Simulation summary

## amorphous Ni71P23Si6
r2SCAN results
remark: a learned potential made the glass; this method failed its lab check
vibrational thermal conductivity at 300 K: 0.77 W/(m K)

## non-crystalline iron-silicon-boron (66 at.% Fe, 10 at.% Si and 24 at.% B)
r2SCAN results
remark: a learned potential made the glass; this method failed its lab check
vibrational thermal conductivity at 300 K: 0.89 W/(m K)

## non-crystalline iron-cobalt-hafnium-boron (46 at.% Fe, 13 at.% Co, 10 at.% Hf and 31 at.% B)
r2SCAN results
remark: a learned potential made the glass; this method failed its lab check
vibrational thermal conductivity at 300 K: 0.64 W/(m K)

## non-crystalline iron-silicon-boron (79 at.% Fe, 7 at.% Si and 14 at.% B)
r2SCAN results
remark: a learned potential made the glass; this method failed its lab check
vibrational thermal conductivity at 300 K: 0.97 W/(m K)

## non-crystalline iron-boron (73 at.% Fe and 27 at.% B)
r2SCAN results
remark: a learned potential made the glass; this method failed its lab check
vibrational thermal conductivity at 300 K: 0.91 W/(m K)

## amorphous Fe73B22Si5
r2SCAN results
remark: a learned potential made the glass; this method failed its lab check
vibrational thermal conductivity at 300 K: 0.89 W/(m K)

## non-crystalline iron-tantalum-niobium-phosphorus (63 at.% Fe, 14 at.% Ta, 8 at.% Nb and 15 at.% P)
r2SCAN results
remark: a learned potential made the glass; this method failed its lab check
vibrational thermal conductivity at 300 K: 0.61 W/(m K)

## non-crystalline cobalt-boron (67 at.% Co and 33 at.% B)
r2SCAN results
remark: a learned potential made the glass; this method failed its lab check
vibrational thermal conductivity at 300 K: 0.87 W/(m K)